Q: What does HSE06 ΔSCF on r2SCAN+rVV10 geometries give for an O atom (in C5H7O2; bonded to C, and to 2 Y of the surface) of reacted acetylacetone (enol) (split into C5H7O2 (on Y) and H (on O)) on bare bixbyite Y2O3(111) (coverage 0.52 per nm²) (remark: not checked against measurements; other products may be lower)?
A: The O 1s core-electron binding energy (CEBE) shift referenced to O attached to C in an isolated Hacac molecule is -0.64 eV.

Q: What does r2SCAN ΔSCF give for Ga on Mg's site next to interstitial H in MgO (space group Fm-3m) (charge 0, atom: O with 5 Mg at 1.92 to 2.18 Å, 2.0 Å from the defect) (remark: such values missed their lab check)?
A: The change in oxygen 1s binding energy from its perfect-crystal value is -1.05 eV, the initial-state term of ΔE_B(O 1s) (defective minus perfect crystal) is -0.90 eV and the core-hole screening component of the oxygen 1s XPS chemical shift vs. the defect-free crystal is -0.15 eV.